Computed values

Calculations on an In atom (with a share of the trapped electrons; neighbours O at 2.10, 2.20 and 2.21 Å; nearest metal In at 2.86 Å; 1.7 Å from the defect) at an O vacancy holding one H (charge -1; as H on metal; the missing O was bonded to 1 In, 1 Ga and 2 Zn; nearest metals In at 1.7 Å, In at 2.1 Å, Zn at 2.2 Å, Ga at 2.7 Å and Zn at 3.2 Å) in amorphous oxide with a metal composition of In:Ga:Zn = 1:1:2 with HSE06 ΔSCF on r²SCAN geometries (remark: not checked against measurements; a learned potential made the glass; metals trap two of the electrons, and in HSE06 such forms are almost never as stable as charge +1; includes a lasting rearrangement of the glass; without the cell's charged background, about 0.2 eV higher per unit of positive charge) yield an indium 3d core-level binding energy minus its mean value in the film without defects of -0.18 eV.
With LAK ΔSCF on r²SCAN geometries, we obtain for an In atom (neighbours O at 2.06, 2.19, 2.24 and 2.32 Å; H at 1.73 Å; nearest metal Zn at 2.94 Å; 1.73 Å from the defect) at an O vacancy holding one H (charge +1; as H on metal; the missing O was bonded to 3 Ga and 1 Zn; nearest metals Ga at 2.1 Å, Zn at 2.2 Å, Ga at 2.4 Å, Ga at 2.5 Å and Ga at 3.1 Å) in reduced-density amorphous InGaZnO4 (ρ = 5.53 g cm⁻³) (remark: not checked against measurements; a learned potential made the glass; the structure isn't a minimum in HSE06; without the cell's charged background, about 0.2 eV higher per unit of positive charge) an indium 3d core-level binding energy minus its mean value in the film without defects of 0.21 eV.
With HSE06 ΔSCF on r²SCAN geometries, we obtain for an In atom (with a share of the trapped electrons; neighbours O at 2.16, 2.17, 2.26 and 2.27 Å; nearest metal In at 2.79 Å; 3.98 Å from the defect) at interstitial H (charge -1; as a hydroxyl; nearest metals Zn at 2.4 Å, Zn at 2.5 Å, In at 2.8 Å, In at 2.9 Å and In at 2.9 Å) in amorphous oxide with a metal composition of In:Ga:Zn = 2:2:1 (remark: not checked against measurements; a learned potential made the glass; metals trap two of the electrons, and in HSE06 such forms are almost never as stable as charge +1; includes a lasting rearrangement of the glass; without the cell's charged background, about 0.2 eV higher per unit of positive charge) an indium 3d core-level binding energy minus its mean value in the film without defects of -0.43 eV.
Calculations on an In atom (with a share of the trapped electrons; neighbours O at 2.24, 2.26, 2.29, 2.30 and 2.34 Å; nearest metal Ga at 2.61 Å; 2.34 Å from the defect) at interstitial H (charge -1; as a hydroxyl; nearest metals In at 2.3 Å, In at 2.4 Å, In at 2.4 Å, In at 2.8 Å and In at 2.9 Å) in amorphous In-Ga-Zn oxide (In:Ga:Zn = 3:1:2) with HSE06 ΔSCF on r²SCAN geometries (remark: not checked against measurements; a learned potential made the glass; it may ionize in a larger cell; metals trap two of the electrons, and in HSE06 such forms are almost never as stable as charge +1; without the cell's charged background, about 0.2 eV higher per unit of positive charge) yield an indium 3d core-level binding energy minus its mean value in the film without defects of -0.36 eV.
With LAK ΔSCF on r²SCAN geometries, we obtain for a random atom in amorphous In-Ga-Zn oxide (In:Ga:Zn = 2:1:2) (defect-free) (remark: not checked against measurements; a learned potential made the glass) a highest of 8 site-resolved indium 3d binding-energy shifts, with the indium mean in the defect-free film taken as zero of 0.22 eV, a dispersion (1 s.d.) of indium 3d core-level shifts among 8 sites of 0.22 eV, an O 1s core-level shift (CLS) averaged over 32 sites and referenced to the mean O binding energy in the defect-free film of -0.09 eV, a ΔBE(O 1s) relative to the O mean in the defect-free film (min of 32 sites) of -0.72 eV, a highest of 32 site-resolved oxygen 1s binding-energy shifts, with the oxygen mean in the defect-free film taken as zero of 0.51 eV and a dispersion (1 s.d.) of oxygen 1s core-level shifts among 32 sites of 0.32 eV.
Calculations on an In atom (with a share of the trapped electrons; neighbours O at 2.13, 2.16 and 2.19 Å; nearest metal In at 3.18 Å; 2.95 Å from the defect) at interstitial H (charge -1; as a hydroxyl; nearest metals In at 2.9 Å, In at 2.9 Å, In at 2.9 Å, In at 3.0 Å and In at 3.0 Å) in amorphous In2O3 with LAK ΔSCF on r²SCAN geometries (remark: not checked against measurements; a learned potential made the glass; it may ionize in a larger cell; metals trap two of the electrons, and in HSE06 such forms are almost never as stable as charge +1; includes a lasting rearrangement of the glass; without the cell's charged background, about 0.2 eV higher per unit of positive charge) yield an indium 3d core-level binding energy minus its mean value in the film without defects of -0.60 eV.
With r²SCAN ΔSCF, we obtain for a metal with a share of the trapped electrons at interstitial H (charge -1; with two electrons trapped on metals) in amorphous oxide with a metal composition of In:Ga:Zn = 1:4:1 (remark: not checked against measurements; a learned potential made the glass; without the cell's charged background, about 0.2 eV higher per unit of positive charge; some sites may ionize in a larger cell; most sites include a lasting rearrangement of the glass; most sites are probably less stable than at charge +1) a ΔEB(In 3d) relative to the In average in the defect-free film (mean of 9 sites where the atom is In) of -0.49 eV, a minimum In 3d core-level shift (CLS) across 9 In sites, referenced to the mean In binding energy in the defect-free film of -0.88 eV and an Eb(In 3d, highest of 9 In sites) − Eb(In 3d, defect-free film mean) of -0.06 eV.
With r²SCAN ΔSCF, we obtain for an In atom (neighbours O at 2.02, 2.11 and 2.21 Å; H at 1.75 Å; nearest metal In at 3.19 Å; 1.75 Å from the defect) at an O vacancy holding one H (charge -1; as H on metal; the missing O was bonded to 3 In and 1 Ga; nearest metals In at 2.2 Å, In at 2.2 Å, Ga at 2.6 Å, In at 2.9 Å and In at 3.0 Å) in amorphous oxide with a metal composition of In:Ga:Zn = 4:1:1 (remark: not checked against measurements; a learned potential made the glass; metals trap two of the electrons, and in HSE06 such forms are almost never as stable as charge +1; includes a lasting rearrangement of the glass; without the cell's charged background, about 0.2 eV higher per unit of positive charge) an indium 3d core-level binding energy minus its mean value in the film without defects of 0.21 eV.
With r²SCAN ΔSCF, we obtain for an In atom (neighbours O at 1.97, 2.04, 2.07 and 2.23 Å; nearest metal In at 3.16 Å; 2.47 Å from the defect) at an O vacancy (charge +2; the missing O was bonded to 2 In and 1 Zn; nearest metals In at 2.5 Å, In at 2.5 Å, Zn at 2.6 Å, Ga at 2.7 Å and Ga at 3.4 Å) in amorphous oxide with a metal composition of In:Ga:Zn = 2:1:1 (remark: not checked against measurements; a learned potential made the glass; without the cell's charged background, about 0.2 eV higher per unit of positive charge) an indium 3d core-level binding energy minus its mean value in the film without defects of 0.48 eV.
With LAK ΔSCF on r²SCAN geometries, we obtain for an In atom (neighbours O at 2.03, 2.12, 2.25, 2.26 and 2.59 Å; H at 1.96 Å; nearest metal Ga at 2.95 Å; 1.96 Å from the defect) at an O vacancy holding two H (charge +2; as one H on metal and a hydroxyl; the missing O was bonded to 2 In and 1 Zn; nearest metals In at 2.0 Å, In at 2.1 Å, Zn at 2.3 Å, In at 3.2 Å and Zn at 3.3 Å) in amorphous oxide with a metal composition of In:Ga:Zn = 5:1:3 (remark: not checked against measurements; a learned potential made the glass; without the cell's charged background, about 0.2 eV higher per unit of positive charge) an indium 3d core-level binding energy minus its mean value in the film without defects of 0.74 eV.
With r²SCAN ΔSCF, we obtain for an In atom (with a share of the trapped electrons; neighbours O at 2.11, 2.11, 2.26 and 2.42 Å; nearest metal Ga at 2.74 Å; 1.66 Å from the defect) at an O vacancy holding one H (charge -1; as H on metal; the missing O was bonded to 3 In and 1 Ga; nearest metals Ga at 1.3 Å, In at 1.7 Å, In at 2.6 Å, In at 2.6 Å and In at 3.7 Å) in amorphous In-Ga oxide (In:Ga = 3:1) (remark: not checked against measurements; a learned potential made the glass; metals trap two of the electrons, and in HSE06 such forms are almost never as stable as charge +1; without the cell's charged background, about 0.2 eV higher per unit of positive charge) an indium 3d core-level binding energy minus its mean value in the film without defects of -0.63 eV.
With r²SCAN ΔSCF, we obtain for a metal with a share of the trapped electrons at an O vacancy (charge 0) in amorphous oxide with a metal composition of In:Ga:Zn = 3:1:1 (remark: not checked against measurements; a learned potential made the glass; some sites may ionize in a larger cell; some sites include a lasting rearrangement of the glass) a ΔEB(In 3d) relative to the In average in the defect-free film (mean of 20 sites where the atom is In) of -0.28 eV, a minimum In 3d core-level shift (CLS) across 20 In sites, referenced to the mean In binding energy in the defect-free film of -0.79 eV, an Eb(In 3d, highest of 20 In sites) − Eb(In 3d, defect-free film mean) of 0.07 eV, a site-to-site variation (1σ) in the In 3d core-level shift across the 20 sites where the atom in question is In of 0.24 eV, an average In 3d binding energy shift of the 15 In atoms coordinated by 4 O, with respect to the In average in the defect-free film of -0.27 eV and an average In 3d binding energy shift of the 3 In atoms coordinated by 5 O, with respect to the In average in the defect-free film of -0.47 eV.
Calculations on an In atom (neighbours O at 2.12, 2.12, 2.22, 2.23 and 2.41 Å; H at 1.78 Å; nearest metal Ga at 3.33 Å; 1.78 Å from the defect) at an O vacancy holding two H (charge 0; as two H on metals; the missing O was bonded to 3 In; nearest metals In at 2.0 Å, In at 2.2 Å, In at 2.3 Å, Ga at 3.0 Å and Zn at 3.1 Å) in amorphous oxide with a metal composition of In:Ga:Zn = 4:2:3 with r²SCAN ΔSCF (remark: not checked against measurements; a learned potential made the glass) yield an indium 3d core-level binding energy minus its mean value in the film without defects of 0.01 eV.
With PBEsol ΔSCF on HSE06 geometries, we obtain for an In atom (bonded to 6 O at 2.13 to 2.19 Å; 5.0 Å into the amorphous InGa3Zn2O8 from the interface) in a stack of amorphous HfO2 on amorphous InGa3Zn2O8 (remark: atoms' shifts narrowly missed their lab check; one small model of the interface) an In 3d BE shift (reference: mean peak position inside the amorphous InGa3Zn2O8 film) of -0.02 eV, an initial-state ΔBE(In 3d) vs. mean line in the a-InGa3Zn2O8 interior of -0.03 eV and an In 3d binding-energy shift due to final-state effects (reference: average line inside the amorphous InGa3Zn2O8 film) of 0.01 eV.
Calculations on an In atom (with a share of the trapped electrons; neighbours O at 2.16, 2.24 and 2.33 Å; nearest metal Zn at 2.65 Å; 4.11 Å from the defect) at an O vacancy holding one H (charge -1; as H on metal; the missing O was bonded to 1 Ga and 3 Zn; nearest metals Ga at 1.7 Å, Zn at 2.0 Å, Zn at 2.5 Å, Zn at 2.6 Å and Zn at 3.3 Å) in amorphous oxide with a metal composition of In:Ga:Zn = 1:1:4 with r²SCAN ΔSCF (remark: not checked against measurements; a learned potential made the glass; it may ionize in a larger cell; metals trap two of the electrons, and in HSE06 such forms are almost never as stable as charge +1; includes a lasting rearrangement of the glass; without the cell's charged background, about 0.2 eV higher per unit of positive charge) yield an indium 3d core-level binding energy minus its mean value in the film without defects of -0.31 eV.
Calculations on an In atom (neighbours O at 2.00, 2.06, 2.11 and 2.23 Å; nearest metal In at 3.28 Å; 2.29 Å from the defect) at an O vacancy (charge +2; the missing O was bonded to 4 In; nearest metals In at 2.1 Å, In at 2.3 Å, In at 2.7 Å, In at 2.9 Å and In at 3.2 Å) in amorphous In-Ga-Zn oxide (In:Ga:Zn = 10:1:1) with LAK ΔSCF on r²SCAN geometries (remark: not checked against measurements; a learned potential made the glass; without the cell's charged background, about 0.2 eV higher per unit of positive charge) yield an indium 3d core-level binding energy minus its mean value in the film without defects of 0.59 eV.
Calculations on antimony incorporated on the gallium sublattice (Sb_Ga) in CuAu-I ordered GaInAs2 (In and Ga in alternate (001) planes (the real alloy is mostly random), charge +2, atom: In with 4 As at 2.61 to 2.67 Å, 4.2 Å from the defect) with PBEsol ΔSCF on r²SCAN geometries (remark: such values missed their lab check, which had only other elements; one k-point can split like atoms by about 0.3 eV) yield an In 3d core-level shift relative to the perfect crystal of 0.44 eV.
Calculations on an In atom (with a share of the trapped electrons; neighbours O at 2.13, 2.15, 2.27 and 2.35 Å; nearest metal Zn at 2.70 Å; 6.16 Å from the defect) at interstitial H (charge -1; as a hydroxyl; nearest metals Zn at 2.4 Å, In at 2.5 Å, Zn at 2.6 Å, In at 2.6 Å and Zn at 2.8 Å) in In-Zn-O in the amorphous phase (In:Zn at. ratio 1:3) with r²SCAN ΔSCF (remark: not checked against measurements; a learned potential made the glass; metals trap two of the electrons, and in HSE06 such forms are almost never as stable as charge +1; includes a lasting rearrangement of the glass; without the cell's charged background, about 0.2 eV higher per unit of positive charge) yield an indium 3d core-level binding energy minus its mean value in the film without defects of -0.35 eV.
Calculations on an In atom (neighbours O at 2.03, 2.08, 2.12, 2.12 and 2.25 Å; nearest metal Ga at 3.00 Å; 2.3 Å from the defect) at an O vacancy (charge +2; the missing O was bonded to 3 In; nearest metals In at 2.3 Å, In at 2.5 Å, In at 2.7 Å, Ga at 3.3 Å and Ga at 3.9 Å) in amorphous oxide with a metal composition of In:Ga:Zn = 1:2:1 with r²SCAN ΔSCF (remark: not checked against measurements; a learned potential made the glass; without the cell's charged background, about 0.2 eV higher per unit of positive charge) yield an indium 3d core-level binding energy minus its mean value in the film without defects of 0.05 eV.
Calculations on an In atom (neighbours O at 2.05, 2.06, 2.08 and 2.09 Å; nearest metal In at 3.29 Å; 2.22 Å from the defect) at an O vacancy (charge +2; the missing O was bonded to 3 In and 1 Ga; nearest metals In at 2.2 Å, Ga at 2.3 Å, In at 2.5 Å, In at 2.6 Å and Ga at 3.8 Å) in In-Ga-O in the amorphous phase (In:Ga at. ratio 1:1) with r²SCAN ΔSCF (remark: not checked against measurements; a learned potential made the glass; without the cell's charged background, about 0.2 eV higher per unit of positive charge) yield an indium 3d core-level binding energy minus its mean value in the film without defects of 0.88 eV.
With HSE06 ΔSCF on r²SCAN geometries, we obtain for an In atom (neighbours O at 2.06, 2.09, 2.15, 2.18 and 2.34 Å; nearest metal Zn at 3.01 Å) in amorphous oxide with a metal composition of In:Ga:Zn = 3:2:1 (defect-free, quenched sample 2) (remark: not checked against measurements; a learned potential made the glass) an indium 3d core-level binding energy minus its mean value in the film without defects of 0.26 eV.
Calculations on an In atom (with a share of the trapped electrons; neighbours O at 2.06, 2.13, 2.25 and 2.27 Å; nearest metal Zn at 3.18 Å; 1.96 Å from the defect) at an O vacancy holding one H (charge -1; as H on metal; the missing O was bonded to 1 In, 1 Ga and 1 Zn; nearest metals In at 1.7 Å, In at 2.0 Å, In at 2.3 Å, Zn at 2.3 Å and Zn at 3.7 Å) in amorphous oxide with a metal composition of In:Ga:Zn = 5:1:6 with r²SCAN ΔSCF (remark: not checked against measurements; a learned potential made the glass; the structure isn't a minimum in HSE06; metals trap two of the electrons, and in HSE06 such forms are almost never as stable as charge +1; without the cell's charged background, about 0.2 eV higher per unit of positive charge) yield an indium 3d core-level binding energy minus its mean value in the film without defects of -0.39 eV.
With HSE06 ΔSCF on r²SCAN geometries, we obtain for an In atom (with a share of the trapped electrons; neighbours O at 2.23, 2.26, 2.33 and 2.43 Å; nearest metal Zn at 2.97 Å; 3.5 Å from the defect) at interstitial H (charge -1; as a hydroxyl; nearest metals Zn at 2.5 Å, Zn at 2.6 Å, In at 2.7 Å, Ga at 3.0 Å and Zn at 3.0 Å) in amorphous In-Ga-Zn oxide (In:Ga:Zn = 1:3:6) (remark: not checked against measurements; a learned potential made the glass; it may ionize in a larger cell; metals trap two of the electrons, and in HSE06 such forms are almost never as stable as charge +1; includes a lasting rearrangement of the glass; without the cell's charged background, about 0.2 eV higher per unit of positive charge) an indium 3d core-level binding energy minus its mean value in the film without defects of -1.18 eV.
With r²SCAN ΔSCF, we obtain for an In atom (with a share of the trapped electrons; neighbours O at 2.06, 2.20, 2.43 and 2.46 Å; nearest metal Zn at 2.79 Å; 1.67 Å from the defect) at an O vacancy (charge 0; the missing O was bonded to 1 In and 3 Zn; nearest metals In at 1.7 Å, Zn at 1.7 Å, Zn at 1.7 Å, Zn at 2.6 Å and Zn at 3.3 Å) in amorphous In-Zn oxide (In:Zn = 1:1) (remark: not checked against measurements; a learned potential made the glass) an indium 3d core-level binding energy minus its mean value in the film without defects of -0.10 eV.